DFT results

AlMe3 adsorbed on 4H-SiC(0001), with one H on each top Si atom, coverage 1.02 per nm², intact by HSE06-D3//r²SCAN+rVV10 (remark: not checked against measurements) => adsorption energy (against half a free Al2Me6 molecule) 0.00 eV
the reaction CH3N(CH3)CH2CHN(CH3)CH3* → CH3N(CH3)CH2CN(CH3)CH3* + H* on Ni(111) by rev-vdW-DF2 (remark: not checked against measurements) => reaction energy (each species adsorbed separately) -0.22 eV
amorphous SiO$_{2}$ terminated with free OH groups at 1.4 per nm², etch step (*O)3SiF + HF(g) + H2O(g) → (*O)2SiF2 + *OH + H2O(g) (HF breaking the Si-O back bond, with H2O as the proton's relay), Si site, starting coordination 1 F (1.58 Å) + 3 O (1.62, 1.64, 1.66 Å), rupture of the 1.66 Å bond, lateral cell area 1.45 nm² by rev-vdW-DF2//r²SCAN+rVV10 (remark: r2SCAN+rVV10 missed its lab check on barriers; a lower adsorbed state, with the proton already passed, may exist; one patch of a glass that a learned potential made; one site of one small amorphous model; the surface is metastable, as it has a lower form) => activation barrier (from the adsorbed state) 0.39 eV
W(110)-supported W5 cluster, lowest in energy among the heaped or upright isomers by r²SCAN+rVV10 => shortest W-W distance within the cluster 2.41 Å, shortest distance to a surface W atom 2.54 Å, net Bader charge on the cluster -0.08 e, net Hirshfeld spin moment on the cluster 0.3 μB, adhesion energy against the free cluster frozen in this shape (positive if bound) 19.23 eV